Simulation summary

| compound | functional | remark | harmonic specific heat at 100 K [J g⁻¹ K⁻¹] | harmonic specific heat at 150 K [J g⁻¹ K⁻¹] | harmonic specific heat at 200 K [J g⁻¹ K⁻¹] | harmonic specific heat at 250 K [J g⁻¹ K⁻¹] | harmonic specific heat at room temperature [J g⁻¹ K⁻¹] | harmonic specific heat at 400 K [J g⁻¹ K⁻¹] |
|---|---|---|---|---|---|---|---|---|
| amorphous Al–Si–O–N (23.2 at.% Al, 18.3 at.% Si, 32.8 at.% O and 25.7 at.% N) | r²SCAN+rVV10 | a learned potential made the glass | 0.200 | 0.364 | 0.512 | 0.639 | 0.742 | 0.892 |
| amorphous Al–La–O (27.2 at.% Al, 12.8 at.% La and 60 at.% O) | r²SCAN+rVV10 | a learned potential made the glass | 0.197 | 0.302 | 0.387 | 0.455 | 0.507 | 0.578 |